GGA-PBEsol run on BeMn3Te4 (space group No. 8) finished: electron effective mass = 2.05 m0
GLLB-SC run on BeS4Zn3 (space group No. 156) finished: electron effective mass = 0.24 m0
HSE run on BiO6ScSr2 (space group No. 148) finished: electron effective mass = 0.61 m0
AM05 run on Ge4PdPt3Zr4 (space group No. 215) finished: electron effective mass = 0.93 m0
r²SCAN run on As4Ga5Sb (space group No. 119) finished: electron effective mass = 0.04 m0
DFT-LDA run on NaCaInF6 (space group P3) finished: electron effective mass = 0.55 m0
r2SCAN+rVV10 run on Ag3NaTe4Zr (space group No. 215) finished: electron effective mass = 1.13 m0
N12 run on Cu3AuI4 (space group P-43m) finished: electron effective mass = 0.14 m0
HSEsol+SOC run on AgNaO2 (space group No. 15) finished: electron effective mass = 1.20 m0
GGA-PBEsol run on CaO8P2Si (space group No. 12) finished: electron effective mass = 0.51 m0
rev-vdW-DF2 run on BaFMgN (space group No. 129) finished: electron effective mass = 0.30 m0
TASK run on BrCu2I (space group No. 101) (remark: doubtful) finished: electron effective mass = 0.53 m0